Computed values

Crystal; Symmetry; System; Theory; Result
Si2 Ta2 Zr1; P4/mbm; Ti_Zr defect, 1-in-6 replacement; r²SCAN; electronic density of states near the Fermi level (within about 0.4 eV) 0.295 states/eV per atom
HfNi4Al3; R-3m; neutral Ni vacancy (next to 5 Al, 3 Hf and 6 Ni), 32-atom cell; HSE; electronic density of states near the Fermi level (within about 0.4 eV) 0.374 states/eV per atom
Co1 Ge1 Ti1; P31m; Mo_Ge defect (next to 3 Co and 6 Ti), 1-in-9 replacement; GGA-PBEsol; "electronic density of states near the Fermi level (within about 0.4 eV) 0.820 states/eV per atom; M_tot per cell 0.000 μ_B; largest on-site spin moment 0.000 μ_B"
Ir3PtAl4; P4/mmm; -; GGA-PBEsol; electronic density of states near the Fermi level (within about 0.4 eV) 0.201 states/eV per atom
PdS (palladium(II) sulfide); P-3m1; at a (0001) biaxial strain of +2%; TPSS; electronic density of states near the Fermi level (within about 0.4 eV) 0.570 states/eV per atom
L21 VRu2Ga; -; Fe_Ru defect, 1-in-16 replacement; TM; electronic density of states near the Fermi level (within about 0.4 eV) 0.264 states/eV per atom
La2 Rh3 Zn1; R-3m; -; GGA-PBEsol; electronic density of states near the Fermi level (within about 0.4 eV) 0.492 states/eV per atom
Ba2 Cu4 Zn5; C2/m; Pt_Cu defect (next to 2 Cu and 4 Zn), doped with 25% platinum; LDA; electronic density of states near the Fermi level (within about 0.4 eV) 0.425 states/eV per atom
Au1 Mg1 N1 Ni2; P4/mmm; -; vdW-DF-cx; electronic density of states near the Fermi level (within about 0.4 eV) 0.670 states/eV per atom
C5 Hf1 Ti4; I4/m; V_Ti^× defect, 40-atom supercell; GGA-PBEsol; electronic density of states near the Fermi level (within about 0.4 eV) 0.238 states/eV per atom
Mg5 Pt1 Rh2; Pbam; Ni_Pt defect, 1-in-4 replacement; vdW-DF-cx; electronic density of states near the Fermi level (within about 0.4 eV) 0.404 states/eV per atom
Al1 Bi1 La6; P4/mmm; -; GGA-PBEsol; electronic density of states near the Fermi level (within about 0.4 eV) 1.195 states/eV per atom